| compound | method | interface energy per unit area [J/m2] |
|---|---|---|
| Sc$_{3}$CoC$_{4}$/AlN(0001) | DFT (r2SCAN) | 1.82 |
| SrSi/N-terminated diamond(100) | DFT (r2SCAN) | 2.21 |
| Pd5B2 on AlGaAs2(001) | DFT (r2SCAN) | 0.62 |
| LaCu$_{2}$/InGaP$_{2}$(001) | DFT (r2SCAN) | -1.70 |
| LaB6 on β-Ga2O3(001) | DFT (r2SCAN) | -1.33 |
| LaC$_{2}$/GaN(0001) | DFT (r2SCAN) | 1.02 |
| ErGa$_{3}$/3C-SiC(100) | DFT (r2SCAN) | 1.66 |
| YS/SiGe(100) | DFT (r2SCAN) | 0.54 |